We ran VASP (PBE) on the TiN gate on 2.4 nm HfO<sub>2</sub> with a 0.5 nm SiO<sub>2</sub> interfacial layer and an oxygen plane incorporating 2 C and 1 N and found that its threshold gate voltage is 0.269 V, its decimal logarithm of the gate-oxide leakage current density is -5.30 A/cm², its areal carrier density in the channel is 6.99 10¹²/cm² and its effective work function of the gate electrode (Φ<sub>m</sub>,eff) is 4.47 eV.